Computed values

Calculations on Mg on Si's site next to Si on N's site in β-Si3N4 (P63/m) (charge 0, spin 1/2, on the N site with 3 Si at a mean 1.73 Å, about Cs symmetry, nucleus: N with 3 Si at 1.72 to 1.77 Å, 4.57 Å from the atom with the most spin) with r²SCAN on HSE06 geometries (remark: in a test radical the isotropic part was over 25% off the all-electron value) yield an isotropic ¹⁴N hyperfine coupling a of 42.1 MHz and an axial ¹⁴N hyperfine coupling b (A∥ = a + 2b) of 4.34 MHz. With HSE06, we obtain for Co on B's site in BN (F-43m) (charge 0, spin 1, about Cs symmetry, nucleus: N with 3 B at 1.51 to 1.53 Å and 1 Co at 1.79 Å, 1.79 Å from the atom with the most spin) an isotropic ¹⁴N hyperfine coupling a of 4.62 MHz, an axial ¹⁴N hyperfine coupling b (A∥ = a + 2b) of 3.02 MHz, a quadrupole coupling eQVzz/h of ¹⁴N of -1.31 MHz, a field-gradient asymmetry η of 0.18, a net spin on the atom (in its Voronoi cell) of 0.098 electrons and a net s spin on the atom (in its PAW sphere) of 0.004 electrons. Calculations on a Mo interstitial (Mo_i) in GaN (charge +2, spin 1, about Cs symmetry, nucleus: N with 4 Ga at 1.99 to 2.06 Å and 1 Mo at 2.25 Å, 2.25 Å from the atom with the most spin, mean of 2 alike) with r²SCAN on HSE06 geometries (remark: in a test radical the isotropic part was over 25% off the all-electron value) yield an isotropic ¹⁴N hyperfine coupling a of 3.36 MHz and an axial ¹⁴N hyperfine coupling b (A∥ = a + 2b) of 1.29 MHz. With r²SCAN on HSE06 geometries, we obtain for substitutional Zn on the Al site paired with an Al vacancy (ZnAl–VAl) in AlN (charge 0, spin 1, about Cs symmetry, nucleus: N with 3 Al at 1.88 to 1.90 Å, 3.55 Å from the atom with the most spin, mean of 2 alike) (remark: the ground state is unsure; may be spin-contaminated; in a test radical the isotropic part was over 25% off the all-electron value) an isotropic ¹⁴N hyperfine coupling a of 24.4 MHz and an axial ¹⁴N hyperfine coupling b (A∥ = a + 2b) of 18.5 MHz. With PBEsol on HSE06 geometries, we obtain for substitutional Al on the Si site paired with O on the N site (AlSi–ON) in orthorhombic Si2N2O (No. 36) (charge +1, spin 1/2, about C1 symmetry, nucleus: N with 2 Si at 1.70 to 1.71 Å and 1 Al at 1.78 Å, 2.87 Å from the atom with the most spin) an isotropic ¹⁴N hyperfine coupling a of 4.44 MHz, an axial ¹⁴N hyperfine coupling b (A∥ = a + 2b) of 3.60 MHz, a quadrupole coupling eQVzz/h of ¹⁴N of -1.05 MHz and a net spin on the atom (in its Voronoi cell) of 0.075 electrons.